Simulation summary

PBEsol+DMFT at 600 K with a fixed double counting, paramagnetic gives intermetallic CoZn2 (I4/mmm, no. 139) an E_g (DMFT, paramagnetic) of 0.0 eV, a mass renormalisation factor within DMFT of 1.78, a Sommerfeld coefficient γ per formula unit from DMFT of 9.0 mJ/(mol K²), a largest instantaneous local magnetic moment along one axis from DMFT of 1.33 Bohr magnetons and a largest long-lived local moment of the paramagnet along a single axis from dynamical mean-field theory of 0.48 Bohr magnetons.

PBEsol+DMFT at 600 K, paramagnetic predicts that MnZrNbN2 (P4/nmm) (double counting: following, bands: pbesol, kelvin: 600) has an E_g (DMFT, paramagnetic) of 0.0 eV, a long-lived local magnetic moment (DMFT) of 2.50 Bohr magnetons and an equal-time local moment from DMFT of 3.01 Bohr magnetons.

r²SCAN+DMFT at 600 K with a fixed double counting, paramagnetic gives MnTiN (manganese titanium nitride) (P4/nmm, no. 129) (double counting: fixed, bands: r2scan, kelvin: 600) an E_g (DMFT, paramagnetic) of 0.0 eV, a largest long-lived local moment of the paramagnet along a single axis from dynamical mean-field theory of 3.06 Bohr magnetons and a largest instantaneous local magnetic moment along one axis from DMFT of 3.39 Bohr magnetons.

r²SCAN+DMFT at 600 K with U = 5.1 eV and a fixed double counting, paramagnetic gives intermetallic MnPd4Ag (P4/mmm, no. 123) (u: 5.1, double counting: fixed, bands: r2scan, kelvin: 600) an E_g (DMFT, paramagnetic) of 0.0 eV, a largest long-lived local moment of the paramagnet along a single axis from dynamical mean-field theory of 4.16 Bohr magnetons and a largest instantaneous local magnetic moment along one axis from DMFT of 4.24 Bohr magnetons.

PBEsol+DMFT at 600 K with a fixed double counting, paramagnetic predicts that Co6Pd2B (P4/mmm) (double counting: fixed, bands: pbesol, kelvin: 600) has an E_g (DMFT, paramagnetic) of 0.0 eV, a mass renormalisation factor within DMFT of 4.72, a Sommerfeld coefficient γ per formula unit from DMFT of 273.9 mJ/(mol K²), a largest long-lived local moment of the paramagnet along a single axis from dynamical mean-field theory of 1.67 Bohr magnetons and a largest instantaneous local magnetic moment along one axis from DMFT of 1.91 Bohr magnetons.

r²SCAN+DMFT at 600 K with a fixed double counting, paramagnetic gives Mn2C (manganese carbide) (Pnnm, no. 58) (double counting: fixed, bands: r2scan, kelvin: 600) an E_g (DMFT, paramagnetic) of 0.0 eV, a long-lived local magnetic moment (DMFT) of 1.68 Bohr magnetons and an equal-time local moment from DMFT of 2.53 Bohr magnetons.

PBEsol+DMFT at 600 K with a fixed double counting, paramagnetic gives LaTiBi (P4/nmm) (double counting: fixed, bands: pbesol, kelvin: 600) an E_g (DMFT, paramagnetic) of 0.0 eV, a mass renormalisation factor within DMFT of 1.38, a Sommerfeld coefficient γ per formula unit from DMFT of 13.7 mJ/(mol K²), a largest long-lived local moment of the paramagnet along a single axis from dynamical mean-field theory of 0.61 Bohr magnetons and a largest instantaneous local magnetic moment along one axis from DMFT of 1.78 Bohr magnetons.

r²SCAN+DMFT at 600 K, paramagnetic predicts that Ba3Sc2Cr2P2O5 (I4/mmm) (double counting: following, bands: r2scan, kelvin: 600) has an E_g (DMFT, paramagnetic) of 0.0 eV, a long-lived local magnetic moment (DMFT) of 3.16 Bohr magnetons and an equal-time local moment from DMFT of 3.51 Bohr magnetons.

r²SCAN+DMFT at 600 K with a fixed double counting, paramagnetic predicts that Li2MnN2 (lithium manganese nitride) (Ibam, no. 72) (double counting: fixed, bands: r2scan, kelvin: 600) has an E_g (DMFT, paramagnetic) of 0.0 eV, a mass renormalisation factor within DMFT of 1.32, a Sommerfeld coefficient γ per formula unit from DMFT of 5.8 mJ/(mol K²), a largest long-lived local moment of the paramagnet along a single axis from dynamical mean-field theory of 0.26 Bohr magnetons and a largest instantaneous local magnetic moment along one axis from DMFT of 1.80 Bohr magnetons.

r²SCAN+DMFT at 600 K with a fixed double counting, paramagnetic gives Fe2AlC (iron aluminum carbide) (R-3m, no. 166) (double counting: fixed, bands: r2scan, kelvin: 600) an E_g (DMFT, paramagnetic) of 0.0 eV, a largest long-lived local moment of the paramagnet along a single axis from dynamical mean-field theory of 0.57 Bohr magnetons and a largest instantaneous local magnetic moment along one axis from DMFT of 1.77 Bohr magnetons.

PBEsol+DMFT at 600 K with a fixed double counting, paramagnetic gives intermetallic Ti2V5Al (P4/mmm, no. 123) (double counting: fixed, bands: pbesol, kelvin: 600) an E_g (DMFT, paramagnetic) of 0.0 eV, a mass renormalisation factor within DMFT of 1.55, a Sommerfeld coefficient γ per formula unit from DMFT of 55.8 mJ/(mol K²), a largest long-lived local moment of the paramagnet along a single axis from dynamical mean-field theory of 0.76 Bohr magnetons and a largest instantaneous local magnetic moment along one axis from DMFT of 2.11 Bohr magnetons.

PBEsol+DMFT at 600 K with a fixed double counting, paramagnetic predicts that TiNb5C4 (C2/m) has an E_g (DMFT, paramagnetic) of 0.0 eV, a mass renormalisation factor within DMFT of 1.10, a Sommerfeld coefficient γ per formula unit from DMFT of 12.2 mJ/(mol K²), a largest instantaneous local magnetic moment along one axis from DMFT of 1.69 Bohr magnetons and a largest long-lived local moment of the paramagnet along a single axis from dynamical mean-field theory of 0.10 Bohr magnetons.

r²SCAN+DMFT at 600 K with a fixed double counting, paramagnetic predicts that Li2NiMo3N6 (P6322) (double counting: fixed, bands: r2scan, kelvin: 600) has an E_g (DMFT, paramagnetic) of 0.0 eV, a largest long-lived local moment of the paramagnet along a single axis from dynamical mean-field theory of 0.74 Bohr magnetons and a largest instantaneous local magnetic moment along one axis from DMFT of 1.67 Bohr magnetons.

PBEsol+DMFT at 600 K with a fixed double counting, paramagnetic gives Pd13S2 (P-1) an E_g (DMFT, paramagnetic) of 0.0 eV, a mass renormalisation factor within DMFT of 1.09, a Sommerfeld coefficient γ per formula unit from DMFT of 22.8 mJ/(mol K²), a largest instantaneous local magnetic moment along one axis from DMFT of 0.73 Bohr magnetons and a largest long-lived local moment of the paramagnet along a single axis from dynamical mean-field theory of 0.05 Bohr magnetons.

r²SCAN+DMFT at 600 K with a fixed double counting, paramagnetic predicts that NiCoThLa10Sb11 (P1, no. 1) (double counting: fixed, bands: r2scan, kelvin: 600) has an E_g (DMFT, paramagnetic) of 0.0 eV, a largest long-lived local moment of the paramagnet along a single axis from dynamical mean-field theory of 0.64 Bohr magnetons and a largest instantaneous local magnetic moment along one axis from DMFT of 1.42 Bohr magnetons.

r²SCAN+DMFT at 600 K with a fixed double counting, paramagnetic gives Cr2Mn3H5 (chromium manganese hydride) (I4/mmm, no. 139) (double counting: fixed, bands: r2scan, kelvin: 600) an E_g (DMFT, paramagnetic) of 0.0 eV, a largest long-lived local moment of the paramagnet along a single axis from dynamical mean-field theory of 1.15 Bohr magnetons and a largest instantaneous local magnetic moment along one axis from DMFT of 2.31 Bohr magnetons.

PBEsol+DMFT at 600 K with a fixed double counting, paramagnetic predicts that intermetallic Fe3Co2Al3 (R3m, no. 160) has an E_g (DMFT, paramagnetic) of 0.0 eV, a largest instantaneous local magnetic moment along one axis from DMFT of 2.63 Bohr magnetons and a largest long-lived local moment of the paramagnet along a single axis from dynamical mean-field theory of 2.35 Bohr magnetons.

r²SCAN+DMFT at 600 K with a fixed double counting, paramagnetic predicts that intermetallic CaMgCoNi3 (R3m, no. 160) (double counting: fixed, bands: r2scan, kelvin: 600) has an E_g (DMFT, paramagnetic) of 0.0 eV, a largest long-lived local moment of the paramagnet along a single axis from dynamical mean-field theory of 0.53 Bohr magnetons and a largest instantaneous local magnetic moment along one axis from DMFT of 1.42 Bohr magnetons.

r²SCAN+DMFT at 600 K, paramagnetic predicts that La3V4O12 (lanthanum vanadium oxide) (P42/mmc, no. 131) (double counting: following, bands: r2scan, kelvin: 600) has an E_g (DMFT, paramagnetic) of 0.0 eV, a largest long-lived local moment of the paramagnet along a single axis from dynamical mean-field theory of 0.68 Bohr magnetons and a largest instantaneous local magnetic moment along one axis from DMFT of 1.63 Bohr magnetons.

PBEsol+DMFT at 600 K with a fixed double counting, paramagnetic gives Al6Cr8Th3LuC6 (Cm, no. 8) (double counting: fixed, bands: pbesol, kelvin: 600) an E_g (DMFT, paramagnetic) of 0.0 eV, a mass renormalisation factor within DMFT of 1.77, a Sommerfeld coefficient γ per formula unit from DMFT of 95.4 mJ/(mol K²), a largest long-lived local moment of the paramagnet along a single axis from dynamical mean-field theory of 0.85 Bohr magnetons and a largest instantaneous local magnetic moment along one axis from DMFT of 2.18 Bohr magnetons.

r²SCAN+DMFT at 600 K with a fixed double counting, paramagnetic gives NiPd4Cu3 (Im-3m) (double counting: fixed, bands: r2scan, kelvin: 600) an E_g (DMFT, paramagnetic) of 0.0 eV, a largest long-lived local moment of the paramagnet along a single axis from dynamical mean-field theory of 0.50 Bohr magnetons and a largest instantaneous local magnetic moment along one axis from DMFT of 1.04 Bohr magnetons.

PBEsol+DMFT at 600 K with a fixed double counting, paramagnetic gives L21 VRu2Si (double counting: fixed, bands: pbesol, kelvin: 600) an E_g (DMFT, paramagnetic) of 0.0 eV, a mass renormalisation factor within DMFT of 1.73, a Sommerfeld coefficient γ per formula unit from DMFT of 15.2 mJ/(mol K²), a largest long-lived local moment of the paramagnet along a single axis from dynamical mean-field theory of 0.74 Bohr magnetons and a largest instantaneous local magnetic moment along one axis from DMFT of 1.92 Bohr magnetons.

r²SCAN+DMFT at 600 K with U = 5.1 eV and a fixed double counting, paramagnetic gives intermetallic Sr5Ni2Pd11 (R-3m, no. 166) (u: 5.1, double counting: fixed, bands: r2scan, kelvin: 600) an E_g (DMFT, paramagnetic) of 0.0 eV, a largest long-lived local moment of the paramagnet along a single axis from dynamical mean-field theory of 0.57 Bohr magnetons and a largest instantaneous local magnetic moment along one axis from DMFT of 1.01 Bohr magnetons.

PBEsol+DMFT at 600 K with a fixed double counting, paramagnetic gives V3MnFe2C (vanadium manganese iron carbide) (Fd-3m, no. 227) (double counting: fixed, bands: pbesol, kelvin: 600) an E_g (DMFT, paramagnetic) of 0.0 eV, a mass renormalisation factor within DMFT of 1.37, a Sommerfeld coefficient γ per formula unit from DMFT of 17.2 mJ/(mol K²), a largest long-lived local moment of the paramagnet along a single axis from dynamical mean-field theory of 0.41 Bohr magnetons and a largest instantaneous local magnetic moment along one axis from DMFT of 2.01 Bohr magnetons.